Calculated properties

* a-Si₃N₄ with 4.3 NH₂/nm² and 4.3 NH/nm², 1,3-dimethylimidazol-2-ylidene adsorbed, 1.16 nm² cell: transition-state theory on optB88-vdW//r²SCAN+rVV10 (remark: not checked against measurements; one patch of a glass that a learned potential made; the slab has a lower form) Arrhenius E_a for molecular desorption at 250 °C 0.96 eV, 150 °C rate constant for desorption as the intact molecule, as log10(k/s⁻¹) 4.9, 250 °C rate constant for desorption as the intact molecule, as log10(k/s⁻¹) 7.1, 350 °C rate constant for desorption as the intact molecule, as log10(k/s⁻¹) 8.6, 450 °C rate constant for desorption as the intact molecule, as log10(k/s⁻¹) 9.6
* amorphous SiO2 with 4.1 OH per nm², dichlorobis(cyclopentadienyl)hafnium adsorbed, 1.45 nm² cell: transition-state theory on HSE06-D3(BJ)//r²SCAN+rVV10 (remark: not checked against measurements; one patch of a glass that a learned potential made; the reference surface relaxed to a lower form; the slab has a lower form) Arrhenius E_a for molecular desorption at 250 °C 1.41 eV, 150 °C rate constant for desorption as the intact molecule, as log10(k/s⁻¹) 1.6, 250 °C rate constant for desorption as the intact molecule, as log10(k/s⁻¹) 4.8, 350 °C rate constant for desorption as the intact molecule, as log10(k/s⁻¹) 7.0, 450 °C rate constant for desorption as the intact molecule, as log10(k/s⁻¹) 8.5
* pristine W(110), HfCl4 adsorbed on a full inhibitor layer of trimethoxy(phenyl)silane (bound by SiPh(OMe)3 → SiC9H13O3* + ½ H2; 1.3 per nm²), 1.48 nm² cell: transition-state theory on r²SCAN+rVV10 (remark: not checked against measurements; the inhibitors move aside, over an unknown barrier; with estimated vibrations) Arrhenius E_a for molecular desorption at 250 °C 1.58 eV, log10 of the pre-exponential for desorption of the adsorbed molecule without reaction, in s⁻¹, at 250 °C 18.3, 150 °C rate constant for desorption as the intact molecule, as log10(k/s⁻¹) -0.6, 250 °C rate constant for desorption as the intact molecule, as log10(k/s⁻¹) 3.1, 350 °C rate constant for desorption as the intact molecule, as log10(k/s⁻¹) 5.5
* TiN (100), bare, MoO2Cl2 adsorbed on a full inhibitor layer of 1,3-dimethylimidazol-2-ylidene (bound by IMe → C5H7N2* + ½ H2; 3.4 per nm²), 1.78 nm² cell: transition-state theory on r²SCAN+rVV10 (remark: not checked against measurements; its electronic state is in doubt; with estimated vibrations) Arrhenius E_a for molecular desorption at 400 °C 3.65 eV, log10 of the pre-exponential for desorption of the adsorbed molecule without reaction, in s⁻¹, at 400 °C 19.1, 250 °C rate constant for desorption as the intact molecule, as log10(k/s⁻¹) -16.0, 400 °C rate constant for desorption as the intact molecule, as log10(k/s⁻¹) -8.2, 550 °C rate constant for desorption as the intact molecule, as log10(k/s⁻¹) -3.2
* amorphous Al2O3 with 7.2 OH per nm², bis(ethylbenzene)molybdenum adsorbed on a full inhibitor layer of (dimethylamino)trimethylsilane (bound by SiMe3(NMe2) + H* → SiC3H9* + C2H7N; 2.7 per nm²), less one molecule per cell,, 1.11 nm² cell: transition-state theory on HSE06-D3(BJ)//r²SCAN+rVV10 (remark: not checked against measurements; crowded by its periodic images; one patch of a glass that a learned potential made; the slab has a lower form; with estimated vibrations) Arrhenius E_a for molecular desorption at 250 °C 0.94 eV, 150 °C rate constant for desorption as the intact molecule, as log10(k/s⁻¹) 7.2, 250 °C rate constant for desorption as the intact molecule, as log10(k/s⁻¹) 9.4, 350 °C rate constant for desorption as the intact molecule, as log10(k/s⁻¹) 10.8
* amorphous HfO2 with 6.7 OH per nm², (cyclopentadienyl)tris(dimethylamido)hafnium adsorbed on a full inhibitor layer of butyl(dimethylamino)dimethylsilane (bound by SiMe2(nBu)(NMe2) + H* → SiC6H15* + C2H7N; 2.5 per nm²), less one molecule per cell,, 1.19 nm² cell: transition-state theory on ωB97M-V//r²SCAN+rVV10 (remark: not checked against measurements; one patch of a glass that a learned potential made; with estimated vibrations) Arrhenius E_a for molecular desorption at 250 °C 0.98 eV, 150 °C rate constant for desorption as the intact molecule, as log10(k/s⁻¹) 7.4, 250 °C rate constant for desorption as the intact molecule, as log10(k/s⁻¹) 9.6, 350 °C rate constant for desorption as the intact molecule, as log10(k/s⁻¹) 11.1
* pristine Ru(0001), MoCl5 adsorbed on a full inhibitor layer of butanal (bound by butanal → C4H7O* + ½ H2; 3.8 per nm²), less one molecule per cell,, 1.57 nm² cell: transition-state theory on optB88-vdW//r²SCAN+rVV10 (remark: not checked against measurements; the inhibitors move aside, over an unknown barrier; with estimated vibrations) Arrhenius E_a for molecular desorption at 400 °C 3.64 eV, 250 °C rate constant for desorption as the intact molecule, as log10(k/s⁻¹) -16.5, 400 °C rate constant for desorption as the intact molecule, as log10(k/s⁻¹) -8.6, 550 °C rate constant for desorption as the intact molecule, as log10(k/s⁻¹) -3.7
* pristine Cu(111), triethylaluminium adsorbed, 0.88 nm² cell: transition-state theory on rev-vdW-DF2//r²SCAN+rVV10 (remark: this method missed its lab check on desorption; crowded by its periodic images) Arrhenius E_a for molecular desorption at 250 °C 0.98 eV, 150 °C rate constant for desorption as the intact molecule, as log10(k/s⁻¹) 6.7, 250 °C rate constant for desorption as the intact molecule, as log10(k/s⁻¹) 9.0, 350 °C rate constant for desorption as the intact molecule, as log10(k/s⁻¹) 10.5, 450 °C rate constant for desorption as the intact molecule, as log10(k/s⁻¹) 11.5